Computed values

[r²SCAN] Mg3PdZn2 (P4/mmm, tetragonal): quadrupole coupling size (Zn) = 1.91 MHz, highest NQR line (Zn) = 0.574 MHz
[r²SCAN] Ba4LuSbO8 (Cmmm, orthorhombic): quadrupole coupling size (Sb) = 9.51 MHz, highest NQR line (Sb) = 2.57 MHz
[r²SCAN] ScMg2SnC (P4/mmm, tetragonal): quadrupole coupling size (Mg) = 18.8 MHz, highest NQR line (Mg) = 5.59 MHz, field gradient Vzz (Sn) = 10.7 ×10²¹ V/m², field gradient's asymmetry (Sn) = 0.00, field gradient Vzz (C) = -1.85 ×10²¹ V/m², field gradient's asymmetry (C) = 0.00
[r²SCAN] TaVGe (P-62m, hexagonal): quadrupole coupling size (V) = 2.75 MHz, highest NQR line (V) = 0.581 MHz
[r²SCAN] BaMg2ZnGa (I4mm): quadrupole coupling size (Mg) = 3.72 MHz, highest NQR line (Mg) = 1.10 MHz, field gradient Vzz (Zn) = -2.22 ×10²¹ V/m², field gradient's asymmetry (Zn) = 0.00, quadrupole coupling size (Zn) = 6.56 MHz, highest NQR line (Zn) = 1.97 MHz
[r²SCAN] Ca2AlTaO6 (C2/m, monoclinic): quadrupole coupling size (Al) = 0.731 MHz, highest NQR line (Al) = 0.204 MHz, field gradient Vzz (Ta) = 3.82 ×10²¹ V/m², field gradient's asymmetry (Ta) = 0.95, quadrupole coupling size (Ta) = 293 MHz, highest NQR line (Ta) = 56.6 MHz
[r²SCAN] MgHfZn17 (R3m, rhombohedral): quadrupole coupling size (Hf) = 387 MHz, highest NQR line (Hf) = 83.0 MHz
[r²SCAN] MgAlON (Pca2_1, orthorhombic): quadrupole coupling size (Al) = 7.44 MHz, highest NQR line (Al) = 2.22 MHz, field gradient Vzz (O) = 1.60 ×10²¹ V/m², field gradient's asymmetry (O) = 0.27, quadrupole coupling size (O) = 0.991 MHz, highest NQR line (O) = 0.293 MHz
[r²SCAN] LaCuIn4 (Cmcm, orthorhombic): quadrupole coupling size (Cu) = 3.01 MHz, highest NQR line (Cu) = 1.65 MHz
[r²SCAN] caesium hydrogen sulfate (P2_1/c, monoclinic): quadrupole coupling size (H) = 0.177 MHz, highest NQR line (H) = 0.140 MHz, field gradient Vzz (S) = 5.64 ×10²¹ V/m², field gradient's asymmetry (S) = 0.28, quadrupole coupling size (S) = 9.46 MHz, highest NQR line (S) = 4.79 MHz
[r²SCAN] La2Ni3CuSi4 (P-4m2): quadrupole coupling size (Cu) = 1.63 MHz, highest NQR line (Cu) = 0.814 MHz
[r²SCAN] Co2RuZnN (P4/mmm, tetragonal): quadrupole coupling size (Ru) = 20.0 MHz, highest NQR line (Ru) = 6.01 MHz, field gradient Vzz (Zn) = 3.42 ×10²¹ V/m², field gradient's asymmetry (Zn) = 0.00, quadrupole coupling size (Zn) = 10.1 MHz, highest NQR line (Zn) = 3.03 MHz